Computed values

Within ωB97M-V with measured sublimation enthalpies and rev-vdW-DF2's formation energy of the solid, the reaction Ni(tmeda)Cl2(g) + 2 SiH3N(CH3)2(g) → NiSi(s) + tmeda(g) + 2 CH3NCH2(g) + SiCl2(g) + 4 H2(g) (tmeda: tetramethylethylenediamine) (remark: this method missed its lab check) is found to have a reaction enthalpy at 298 K of 2.69 eV.
Within r²SCAN, Sb incorporated on the N sublattice (Sb_N) in beta-Si3N4 (No. 176) (on N bonded to 3 Si at 1.74 Å on average, magnetization 1 μB per cell at charge +1 and 0 μB per cell at charge 0) (remark: it has rearranged away from the named sites; one charge is never the lowest (negative U); such values missed their lab check) is found to have a relaxation energy (charge +1, from the geometry of charge 0) of 1.03 eV, a Huang Rhys factor (charge +1, from the geometry of charge 0) of 21, an effective phonon energy (charge +1, along the +1/0 configuration coordinate) of 43 meV, a relaxation energy (charge 0, from the geometry of charge +1) of 1.23 eV, a Huang Rhys factor (charge 0, from the geometry of charge +1) of 25 and an effective phonon energy (charge 0, along the +1/0 configuration coordinate) of 44 meV.
N-doped amorphous In-Ga-O (one N_O, In:Ga = 1:1) (charge -1, as a nitride ion, with N bonded to Ga at 1.88 Å, Ga at 1.91 Å, In at 2.09 Å, Ga at 2.28 Å) was studied in r²SCAN (remark: a learned potential made the glass), where its highest harmonic wavenumber of the defect's atoms, with the host held equals 695 cm-1 and its Bader charge of that N equals -1.60 e.
B migration by the interstitial mechanism in monoclinic ZrO2 (P21/c) (path: the lowest for long-range travel along one line, charge +3) was studied in GGA-PBEsol (remark: a rival form or path lies close; not checked against measurements), where its lowest principal value of the saddle's elastic dipole less the ground state's orientation average (positive if it expands the crystal) equals -12.1 eV, its middle principal value of the saddle's elastic dipole less the ground state's orientation average (positive if it expands the crystal) equals -5.4 eV and its highest principal value of the saddle's elastic dipole less the ground state's orientation average (positive if it expands the crystal) equals 4.4 eV.
Within HISS, defect-free O site near the all-amorphous interface of HfO2 on In3GaZn2O8 (0.1 Å into the amorphous HfO2 from interface 2, total charge +1, reaction: O-H → H on another O, sought towards the channel's middle) (remark: one path at one site in one model; an end point may not be fully relaxed; may include a change elsewhere in the stack; not checked against measurements) is found to have a forward barrier of 0.24 eV, a reverse barrier of 0.88 eV and a reaction energy (final less initial state) of -0.64 eV.
Within r²SCAN, polar orthorhombic (Pca21) ZrO2 with Ce on 6.25% of the cation sites ((001) film at -1% biaxial strain, one quasi-random Zr30Ce2O64 cell, uniform polarization reversal with oxygen crossing the cation planes, through Pbcm) (remark: the same calculation in r2SCAN+rVV10 missed its lab check; real films switch at far lower fields) is found to have an intrinsic coercive field from the path's steepest slope (forward) of 14.8 MV/cm and an intrinsic coercive field from the path's steepest slope (backward) of 14.8 MV/cm.
Within r²SCAN, a Ga atom (bonded to 4 O; 3.91 Å from the defect) at an O vacancy (charge +2; the missing O was bonded to 2 In and 1 Ga; nearest metals Ga at 2.1 Å, In at 2.4 Å, In at 2.8 Å, Ga at 3.5 Å and In at 3.8 Å) in amorphous InGaZnO4 generated with a cooling rate of 270 K/ps (remark: not checked against measurements; a learned potential made the glass; includes a lasting rearrangement of the glass; without the cell's charged background, about 0.2 eV higher per unit of positive charge; with the core hole its sign may differ) is found to have an initial-state Ga 1s binding-energy shift (relative to its element's mean in the defect-free film) of 0.39 eV and an initial-state Ga 1s binding-energy shift (relative to the same atom without the defect) of 0.54 eV.
the reaction Si(OSiH3)(g) → Si(g) + SiH3O(g) was studied in PBE0-D3(BJ)//ωB97X-D3(BJ) (remark: not checked against measurements), where its bond dissociation energy at 0 K equals 5.06 eV.
Within ωB97M-V/SMD//B3LYP-D4, the second intermediate state on the reaction path for Si–Ge bond rupture by HF in water-solvated SiH(GeH3)2-GeH3 (cluster model for SiGe) (3 further explicit waters, etchant at 1 mol/L, associative path; at this point: with the bond broken and a new group on the center) is found to have a Si-Ge Wiberg bond order (bond to the leaving group) of 0.06, an intrinsic atomic orbital charge on the central Si of 0.76 e, an intrinsic atomic orbital charge on the leaving Ge of -0.25 e and a Si-F Wiberg bond order (new bond) of 0.55.
H⁻ formation from gaseous TeH(NCO) by electron-induced ion-pair dissociation, leaving Te(NCO)⁺ was studied in B2GP-PLYP-D3(BJ)//ωB97X-D3(BJ) (remark: not checked against measurements), where its thermochemical threshold energy at 0 K equals 10.64 eV.
Within HSE, a pair made of an O vacancy and a Si vacancy (V_O–V_Si) in zircon-type HfSiO4 (charge -3, spin 1/2, about Cs symmetry, nucleus: Hf with 7 O at 1.98 to 2.37 Å, 3.64 Å from the atom with the most spin) (remark: hardly checked against measurements for such a metal; the orbital term is left out, and may be large; the isotropic part lacks core polarization) is found to have an isotropic ¹⁷⁷Hf hyperfine coupling a of 96.0 MHz and an axial ¹⁷⁷Hf hyperfine coupling b (A∥ = a + 2b) of 7.38 MHz.
wurtzite Al0.83Sc0.17N containing 33.3 at.% gallium relative to total cations (zero stress, one Al24Ga16Sc8N48 special quasirandom structure (SQS), single-domain) was studied in r²SCAN+rVV10, where its clamped-ion piezoelectric constant e33 equals -0.67 C/m², its internal-strain part of the piezoelectric constant e33 equals 2.24 C/m² and its clamped-ion elastic constant C33 equals 417 GPa.
aqueous-phase acidic hydrolysis of the silicon–nitrogen bond by H3O⁺ in silicon nitride modeled as the Si(NHSiH3)2F-NHSiH3 cluster (explicit solvation by 3 further H2O, 1 mol dm⁻³ etchant, by an associative mechanism) was studied in DLPNO-CCSD(T)/CBS//B3LYP-D4 plus ωB97M-V/SMD solvation (remark: this method missed its lab check; the change with temperature is unreliable; ωB97M-V's Si-N barriers are far below those from measured etch rates), where its log10 of the Eyring rate per bond in s⁻¹ (80 °C, 1 mol/L of etchant) equals 3.9 and its log10 of the Eyring rate per bond in s⁻¹ (160 °C, 1 mol/L of etchant) equals 3.3.
Within CCSD(T)//PBE0-D3(BJ), the gas-phase reaction ZnEt2(AsH3) → ZnEt2 + AsH3 (remark: not checked against measurements; a ligand is only loosely held) is found to have a bond dissociation enthalpy at 298 K of 10.8 kJ/mol.
An unsupported Ø 1.2 nm nanowire with [110] axial orientation, made of cubic PtAl (No. 198) (54 atoms per unit cell, composition Al27Pt27) was studied in r²SCAN, where its share of the bulk's bonds lost in the ideal cut (bonds of up to 3.12 Å) equals 22 % and its share of undercoordinated atoms in the ideal cut equals 67 %.
Within ωB97M-V//r²SCAN+rVV10, the ligand transfer F* + SiCl(CH3)3 → Cl* + SiF(CH3)3, which hands Cl to a top Hf atom (originally bonded to 6 F) on HfF4(100) (1.52 nm² cell) (remark: r2SCAN+rVV10 missed its lab check on barriers) is found to have an activation barrier (from the adsorbed state) of 0.99 eV, a transition-state energy (relative to the separated reactants) of -0.19 eV, a reverse barrier (from the adsorbed products) of 1.02 eV and an overall barrier (largest rise from any state to a later one, desorption included) of 1.05 eV.